amorphous InGaZnO₄ quenched at 270 K/ps, O atom (of a hydroxyl; neighbours In at 2.18 Å (which has 5 O), In at 2.20 Å (5 O), Zn at 2.45 Å (4 O); H at 0.990 Å; 0.99 Å from the defect) at an O vacancy holding two H (charge +2; as one H on metal and a hydroxyl; the missing O was bonded to 2 In and 2 Ga; nearest metals Ga at 1.8 Å, In at 2.0 Å, Ga at 2.4 Å, In at 2.6 Å and In at 3.7 Å) by LAK ΔSCF on r2SCAN geometries (remark: a learned potential made the glass; without the cell's charged background, about 0.2 eV higher per unit of positive charge) => core-level O 1s binding-energy shift (relative to its element's mean in the defect-free film) 1.60 eV
OH-terminated amorphous SiO₂ (4.1 OH nm⁻²), O atom (in a molecule with no bond to the surface; bonded to C; accepting 2 H bonds from O) of intact adsorbed acetylacetone (enol), θ = 0.69 nm⁻² by PBEsol ΔSCF on r2SCAN+rVV10 geometries (remark: not checked against measurements; one small patch, and a learned potential made the glass; the surface is metastable, as it has a lower form) => core-level O 1s binding-energy shift (relative to O bonded to C in gaseous Hacac) 0.36 eV
amorphous phase of In-Ga-Zn-O with 2:1:2 cation stoichiometry, O atom (neighbours Ga at 1.96 Å (which has 4 O), Ga at 1.97 Å (5 O), In at 2.43 Å (6 O), In at 2.44 Å (7 O); 2.55 Å from the defect) at interstitial H (charge -1; as H on metal; nearest metals Ga at 1.7 Å, In at 1.9 Å, In at 3.0 Å, Ga at 3.0 Å and In at 3.2 Å) by LAK ΔSCF on r2SCAN geometries (remark: not checked against measurements; a learned potential made the glass; usually not the lowest form at this charge; without the cell's charged background, about 0.2 eV higher per unit of positive charge) => core-level O 1s binding-energy shift (relative to its element's mean in the defect-free film) -0.73 eV
amorphous phase of In-Ga-Zn-O with 2:1:1 cation stoichiometry, O atom (neighbours In at 2.05 Å (which has 5 O), In at 2.15 Å (5 O), Zn at 2.20 Å (4 O), In at 2.23 Å (6 O); 2.61 Å from the defect) at interstitial H (charge -1; as H on metal; nearest metals Zn at 1.7 Å, In at 1.9 Å, In at 2.6 Å, Zn at 2.7 Å and In at 3.0 Å) by r2SCAN ΔSCF (remark: not checked against measurements; a learned potential made the glass; usually not the lowest form at this charge; without the cell's charged background, about 0.2 eV higher per unit of positive charge) => core-level O 1s binding-energy shift (relative to its element's mean in the defect-free film) -0.47 eV